ferroelectric LiTaO3 (R3c) by DFT (r2SCAN) (remark: doubtful) → hole mass (harmonic mean over directions) 1.905 m_e
ordered SrZr₀.₅Ti₀.₅O₃ (P4/mmm, tetragonal), 2/2 superlattice by DFT (PBE) (remark: doubtful) → hole mass (harmonic mean over directions) 1.414 m_e
Mg₃O₂S (P3̄m1, trigonal) by DFT (PBEsol) (remark: doubtful) → hole mass (harmonic mean over directions) 0.483 m_e
ordered Sn₀.₂₅Si₀.₅Ge₀.₂₅O₂ (P4̄m2, tetragonal), 1/1 superlattice by DFT (PBEsol) (remark: doubtful) → hole mass (harmonic mean over directions) 2.574 m_e
CsRbSn2Br6 (P4/mmm), 1 + 1 superlattice by DFT (r2SCAN) → hole mass (harmonic mean over directions) 0.072 m_e
Al₂LaO₆Sb (P4/mmm, tetragonal), 1/1 superlattice by DFT (PBEsol) (remark: doubtful) → hole mass (harmonic mean over directions) 1.122 m_e
ordered MoSSe₀.₇₅Te₀.₂₅ (Pm, monoclinic) by r²SCAN+D3(BJ) → hole mass (harmonic mean over directions) 0.926 m_e
hexagonal O₃Y₂ (P3̄m1, trigonal) by DFT (PBEsol) → hole mass (harmonic mean over directions) 0.869 m_e
Cl₄Hf (P2/c, monoclinic) by PBE+D3(BJ) (remark: doubtful) → hole mass (harmonic mean over directions) 1.781 m_e
Ga₂InO₆Sc (R3, rhombohedral), 1/1 superlattice by DFT (PBEsol) (remark: doubtful) → hole mass (harmonic mean over directions) 1.924 m_e
ordered Ga₀.₅Al₀.₅As (Cm, monoclinic) by DFT (PBE) → hole mass (harmonic mean over directions) 0.169 m_e
In3GaTe2S2 (P3m1) by rev-vdW-DF2 (remark: doubtful: the gap is so narrow that the bands may be inverted) → hole mass (harmonic mean over directions) 0.441 m_e